Computed values

formula & symmetry & case & theory & result \\
\hline
ordered Ta3Se0.5S0.5 & #200 & - & PBEsol & density of electronic states g(E) within roughly 0.4 eV on either side of the Fermi level 0.507 states/eV per atom; G_VRH 80.18 GPa; modulus of elasticity (Hill average) 211.4 GPa; highest Gamma-point phonon wavenumber of the calculated cell 256.5 1/cm; Poisson's ratio (Hill) 0.318; vL (polycrystal) 4.461 km s⁻¹ \\
AlB2-type ScB2 & #191 & - & r2SCAN+rVV10 & density of electronic states g(E) within roughly 0.4 eV on either side of the Fermi level 0.272 states/eV per atom \\
Nb4 Rh4 Sb1 Sn3 & #215 & (111) biaxial strain, ε = +1% & optB88-vdW & density of electronic states g(E) within roughly 0.4 eV on either side of the Fermi level 0.918 states/eV per atom \\
Se1 Te5 Ti3 & #157 & - & LDA & density of electronic states g(E) within roughly 0.4 eV on either side of the Fermi level 0.538 states/eV per atom \\
BaSrAu4 & C2/m & - & r2SCAN+D3(BJ)-ATM & density of electronic states g(E) within roughly 0.4 eV on either side of the Fermi level 0.337 states/eV per atom \\
CuO & Fm-3m & - & LDA & density of electronic states g(E) within roughly 0.4 eV on either side of the Fermi level 0.710 states/eV per atom \\
C1 Ge1 Si6 Sn4 & #5 & (001) biaxial strain, ε = -1.2% & OFR2 & density of electronic states g(E) within roughly 0.4 eV on either side of the Fermi level 0.126 states/eV per atom \\
Ti8NbVCo2 & I4/mmm & +1% biaxial strain in the (001) plane & r2SCAN & density of electronic states g(E) within roughly 0.4 eV on either side of the Fermi level 1.485 states/eV per atom \\
Hg1 Mg2 O3 & #129 & - & r2SCAN & density of electronic states g(E) within roughly 0.4 eV on either side of the Fermi level 0.066 states/eV per atom \\
Cd1 Mg1 Pd4 Pt4 & #12 & - & r2SCAN & density of electronic states g(E) within roughly 0.4 eV on either side of the Fermi level 0.933 states/eV per atom; highest Gamma-point phonon wavenumber of the calculated cell 298.9 1/cm \\
Co1 Ge8 Ir2 Ni1 & #139 & - & HSE06 & density of electronic states g(E) within roughly 0.4 eV on either side of the Fermi level 0.234 states/eV per atom; highest Gamma-point phonon wavenumber of the calculated cell 247.8 1/cm; excess enthalpy over a mechanical mixture of P4/mmm IrCoGe4 and P4/mmm IrNiGe4 -4.259 meV atom⁻¹ \\
HfTi5Mo2Ga4 & C2/m & +2.4% biaxial strain in the (001) plane & r2SCAN+SOC & density of electronic states g(E) within roughly 0.4 eV on either side of the Fermi level 0.561 states/eV per atom; strain energy per atom 14.87 meV atom⁻¹; half-trace of the in-plane stress tensor (compression negative) 5.934 GPa \\
Sr8BaLaZn2 & I4/mmm & - & WC & density of electronic states g(E) within roughly 0.4 eV on either side of the Fermi level 1.103 states/eV per atom; excess enthalpy over a mechanical mixture of P4/mmm Sr4LaZn and P4/mmm Sr4BaZn 11.00 meV atom⁻¹ \\
Ba4 Ge4 Li1 Zn3 & #121 & - & PBEsol & density of electronic states g(E) within roughly 0.4 eV on either side of the Fermi level 0.363 states/eV per atom; G_VRH 21.48 GPa; modulus of elasticity (Hill average) 52.75 GPa; single-crystal elastic constant C11 79.56 GPa; single-crystal elastic constant C12 5.10 GPa; single-crystal elastic constant C13 21.19 GPa \\
Ga2Se2Te & C2/m & - & PBEsol & density of electronic states g(E) within roughly 0.4 eV on either side of the Fermi level 0.478 states/eV per atom \\
Fe1 Mn4 & #87 & P = 4 GPa & r2SCAN+SOC & density of electronic states g(E) within roughly 0.4 eV on either side of the Fermi level 0.869 states/eV per atom; largest on-site spin moment 2.342 Bohr magnetons; maximum absolute m_orb over all atomic sites 0.032 Bohr magnetons \\